First-principles data

clean Rh(111) surface, surface Rh atom (bonded to H and 9 Rh, and to C of the adsorbate; 0.1 Å above the adsorbate-free surface's top heavy atom) beside reacted CH2 (split into CH (on Rh) and H (on Rh)), areal coverage of 1.01 per square nanometer / r²SCAN ΔSCF on r²SCAN+rVV10 geometries (remark: other products may be lower) / Rh 3d5/2 BE (vs. E_F, one-point calibration to experiment): 307.14 eV / E_B(Rh 3d5/2) − E_B(substrate Rh 3d5/2): -0.08 eV / Rh 3d5/2 XPS shift due to initial-state effects, measured from the substrate's own peak: -0.28 eV / final-state contribution to the Rh 3d5/2 core-level shift relative to the substrate peak: 0.20 eV